Computed values

Q: What does r²SCAN with a full core hole give for an O atom (neighbours Ga at 1.87 Å (which has 3 O), Zn at 2.04 Å (4 O), In at 2.18 Å (5 O), In at 2.29 Å (6 O); 3.25 Å from the defect) at an O vacancy (charge 0; the missing O was bonded to 1 In and 2 Ga; nearest metals Ga at 1.7 Å, In at 2.0 Å, Ga at 2.1 Å, Ga at 3.0 Å and Zn at 3.3 Å) in amorphous InGaZnO4 (cooled at 270 K/ps) (1 eV broadening, energy scale calibrated to ZnO's measured peak) (remark: such values missed their lab check; a learned potential made the glass)?
A: The O K-edge absorption onset at a cross section of 0.25 Mb is 531.49 eV, the center of gravity of the O K-edge absorption from 528 to 548 eV is 538.74 eV, the X-ray absorption peak energy Ep (O K edge, 1st of 3 peaks) is 533.9 eV, the photon energy of O K-edge absorption peak 2 of 3 is 537.7 eV and the hν at O K-edge XAS peak 3 of 3 is 539.0 eV.

Task: estimate the r²SCAN with half a core hole result for an O atom (neighbours Zn at 1.98 Å (which has 4 O), Zn at 2.04 Å (4 O), Zn at 2.15 Å (5 O), In at 2.29 Å (5 O), Zn at 2.29 Å (5 O)) in In-Zn-O in the amorphous phase (In:Zn at. ratio 1:3) (defect-free, quenched sample 2, 1 eV broadening, energy scale calibrated to ZnO's measured peak) (remark: such values missed their lab check; a learned potential made the glass).
Answer: O K-edge absorption onset at a cross section of 0.25 Mb 531.43 eV, center of gravity of the O K-edge absorption from 528 to 548 eV 538.47 eV, X-ray absorption peak energy Ep (O K edge, 1st of 2 peaks) 537.2 eV and photon energy of O K-edge absorption peak 2 of 2 546.6 eV

Task: estimate the r²SCAN with a full core hole result for an O atom (neighbours Ga at 1.84 Å (which has 4 O), In at 2.08 Å (5 O), In at 2.13 Å (5 O); 2.16 Å from the defect) at an O vacancy (charge +2; the missing O was bonded to 4 In; nearest metals In at 2.3 Å, In at 2.3 Å, In at 2.5 Å, In at 3.0 Å and In at 3.2 Å) in In-Ga-O in the amorphous phase (In:Ga at. ratio 3:1) (1 eV broadening, energy scale calibrated to ZnO's measured peak) (remark: such values missed their lab check; a learned potential made the glass; includes a lasting rearrangement of the glass).
Answer: O K-edge absorption onset at a cross section of 0.25 Mb 531.92 eV, center of gravity of the O K-edge absorption from 528 to 548 eV 538.23 eV and position of the only O K-edge absorption peak 536.4 eV

Task: estimate the LAK with a full core hole on r²SCAN geometries result for an O atom (neighbours Ga at 1.83 Å (which has 4 O), Ga at 1.87 Å (5 O), Ga at 1.96 Å (5 O)) in amorphous In-Ga-Zn-O (In:Ga:Zn = 1:3:2) (defect-free, quenched sample 1, 1 eV broadening, energy scale calibrated to ZnO's measured peak) (remark: such values missed their lab check; a learned potential made the glass).
Answer: O K-edge absorption onset at a cross section of 0.25 Mb 532.75 eV, center of gravity of the O K-edge absorption from 528 to 548 eV 539.20 eV, X-ray absorption peak energy Ep (O K edge, 1st of 2 peaks) 534.8 eV and photon energy of O K-edge absorption peak 2 of 2 539.7 eV

Q: What does r²SCAN with a full core hole give for an O atom (neighbours Zn at 1.95 Å (which has 4 O), Ga at 2.06 Å (5 O), In at 2.10 Å (5 O), In at 2.34 Å (6 O)) in amorphous In-Ga-Zn-O (In:Ga:Zn = 5:1:3) (defect-free, quenched sample 4, 1 eV broadening, energy scale calibrated to ZnO's measured peak) (remark: such values missed their lab check; a learned potential made the glass)?
A: The O K-edge absorption onset at a cross section of 0.25 Mb is 531.86 eV, the center of gravity of the O K-edge absorption from 528 to 548 eV is 538.46 eV, the X-ray absorption peak energy Ep (O K edge, 1st of 3 peaks) is 534.4 eV, the photon energy of O K-edge absorption peak 2 of 3 is 538.4 eV and the hν at O K-edge XAS peak 3 of 3 is 544.3 eV.

Q: What does r²SCAN with half a core hole give for an O atom (neighbours Ga at 1.87 Å (which has 5 O), In at 2.09 Å (4 O), In at 2.19 Å (5 O); 1.52 Å from the defect) at an O vacancy (charge +2; the missing O was bonded to 2 In, 1 Ga and 1 Zn; nearest metals In at 2.1 Å, Zn at 2.4 Å, Ga at 2.4 Å, In at 2.7 Å and In at 3.5 Å) in amorphous In-Ga-Zn-O (In:Ga:Zn = 2:1:1) (1 eV broadening, energy scale calibrated to ZnO's measured peak) (remark: such values missed their lab check; a learned potential made the glass; the structure isn't a minimum in HSE06)?
A: The O K-edge absorption onset at a cross section of 0.25 Mb is 531.61 eV, the center of gravity of the O K-edge absorption from 528 to 548 eV is 538.76 eV, the X-ray absorption peak energy Ep (O K edge, 1st of 5 peaks) is 534.5 eV, the photon energy of O K-edge absorption peak 2 of 5 is 536.8 eV, the hν at O K-edge XAS peak 3 of 5 is 539.1 eV and the 4th peak energy in O K-XANES (of 5 peaks) is 544.1 eV.

Q: What does r²SCAN with half a core hole give for an O atom (of a hydroxyl; neighbours In at 2.10 Å (which has 6 O), In at 2.20 Å (6 O), In at 2.27 Å (6 O); H at 1.037 Å; 1.04 Å from the defect) at interstitial H (charge +1; as a hydroxyl; nearest metals In at 2.5 Å, In at 2.6 Å, In at 2.8 Å, In at 2.9 Å and In at 2.9 Å) in amorphous In-Ga-Zn oxide (In:Ga:Zn = 10:1:1) (1 eV broadening, energy scale calibrated to ZnO's measured peak) (remark: such values missed their lab check; a learned potential made the glass; the structure isn't a minimum in HSE06; includes a lasting rearrangement of the glass)?
A: The O K-edge absorption onset at a cross section of 0.25 Mb is 532.93 eV, the center of gravity of the O K-edge absorption from 528 to 548 eV is 540.35 eV, the X-ray absorption peak energy Ep (O K edge, 1st of 2 peaks) is 534.2 eV and the photon energy of O K-edge absorption peak 2 of 2 is 542.0 eV.

Task: estimate the r²SCAN with a full core hole result for an O atom (neighbours Ga at 1.85 Å (which has 4 O), Ga at 1.99 Å (5 O), In at 2.24 Å (6 O), In at 2.47 Å (6 O); 2.54 Å from the defect) at an O vacancy (charge +2; the missing O was bonded to 1 In and 2 Ga; nearest metals Ga at 2.1 Å, In at 2.4 Å, Ga at 2.5 Å, Ga at 3.2 Å and Ga at 3.4 Å) in amorphous In-Ga-Zn-O (In:Ga:Zn = 1:2:1) (1 eV broadening, energy scale calibrated to ZnO's measured peak) (remark: such values missed their lab check; a learned potential made the glass).
Answer: O K-edge absorption onset at a cross section of 0.25 Mb 532.30 eV, center of gravity of the O K-edge absorption from 528 to 548 eV 538.52 eV, X-ray absorption peak energy Ep (O K edge, 1st of 2 peaks) 533.7 eV and photon energy of O K-edge absorption peak 2 of 2 539.1 eV

Q: What does r²SCAN with half a core hole give for an O atom (neighbours In at 2.06 Å (which has 5 O), In at 2.09 Å (5 O), In at 2.11 Å (5 O)) in amorphous In-Ga-Zn-O (In:Ga:Zn = 4:1:1) (defect-free, quenched sample 1, 1 eV broadening, energy scale calibrated to ZnO's measured peak) (remark: such values missed their lab check; a learned potential made the glass)?
A: The O K-edge absorption onset at a cross section of 0.25 Mb is 530.90 eV, the center of gravity of the O K-edge absorption from 528 to 548 eV is 538.42 eV, the X-ray absorption peak energy Ep (O K edge, 1st of 3 peaks) is 533.3 eV, the photon energy of O K-edge absorption peak 2 of 3 is 539.1 eV and the hν at O K-edge XAS peak 3 of 3 is 543.4 eV.

Task: estimate the LAK with a full core hole on r²SCAN geometries result for an O atom (neighbours Zn at 1.97 Å (which has 4 O), Zn at 2.00 Å (4 O), Zn at 2.01 Å (4 O), Zn at 2.03 Å (4 O)) in amorphous In-Ga-Zn oxide (In:Ga:Zn = 1:1:2) (defect-free, quenched sample 3, 1 eV broadening, energy scale calibrated to ZnO's measured peak) (remark: such values missed their lab check; a learned potential made the glass).
Answer: O K-edge absorption onset at a cross section of 0.25 Mb 532.35 eV, center of gravity of the O K-edge absorption from 528 to 548 eV 538.24 eV, X-ray absorption peak energy Ep (O K edge, 1st of 2 peaks) 535.5 eV and photon energy of O K-edge absorption peak 2 of 2 540.2 eV

Q: What does r²SCAN with a full core hole give for an O atom (neighbours In at 2.19 Å (which has 4 O), In at 2.20 Å (5 O), In at 2.21 Å (6 O), In at 2.24 Å (5 O); 2.76 Å from the defect) at an O vacancy (charge 0; the missing O was bonded to 2 In and 1 Ga; nearest metals Ga at 1.7 Å, In at 1.9 Å, In at 2.0 Å, Ga at 3.7 Å and In at 3.7 Å) in In-Ga-O in the amorphous phase (In:Ga at. ratio 1:1) (1 eV broadening, energy scale calibrated to ZnO's measured peak) (remark: such values missed their lab check; a learned potential made the glass; the structure isn't a minimum in HSE06)?
A: The O K-edge absorption onset at a cross section of 0.25 Mb is 531.09 eV, the center of gravity of the O K-edge absorption from 528 to 548 eV is 538.18 eV, the X-ray absorption peak energy Ep (O K edge, 1st of 3 peaks) is 532.3 eV, the photon energy of O K-edge absorption peak 2 of 3 is 535.9 eV and the hν at O K-edge XAS peak 3 of 3 is 539.3 eV.

Task: estimate the r²SCAN with a full core hole result for an O atom (neighbours Ga at 1.83 Å (which has 4 O), Ga at 1.87 Å (5 O), Ga at 2.19 Å (5 O)) in amorphous form of Ga₂O₃ (defect-free, quenched sample 3, 1 eV broadening, energy scale calibrated to ZnO's measured peak) (remark: such values missed their lab check; a learned potential made the glass).
Answer: O K-edge absorption onset at a cross section of 0.25 Mb 532.04 eV, center of gravity of the O K-edge absorption from 528 to 548 eV 538.86 eV, X-ray absorption peak energy Ep (O K edge, 1st of 6 peaks) 534.9 eV, photon energy of O K-edge absorption peak 2 of 6 537.3 eV, hν at O K-edge XAS peak 3 of 6 540.1 eV and 4th peak energy in O K-XANES (of 6 peaks) 542.6 eV